* N occupying the oxygen site in a-InGaZnO4 cooled from the melt at 3 K/ps, at an O site originally bonded to Ga at 1.85 Å, Zn at 1.96 Å, In at 2.16 Å, In at 2.38 Å: hybrid DFT (HSE06) (remark: a learned potential made the glass; not checked against measurements, and a related check on crystals missed; a single hole may be bound too weakly; one site in one model) correlation energy U including structural relaxation -0.87 eV
* Si-for-C substitution in the near-interface region of the SiO2/4H-SiC(1-100) stack, 0.2 Å into the amorphous SiO2 from interface 1, at a site bonded to 1 O + 3 Si: HISS (remark: one site in one model; the same calculation in HSE06 missed its lab check) defect effective U parameter centered on charge state 0 3.48 eV, defect effective U parameter centered on charge state -1 0.44 eV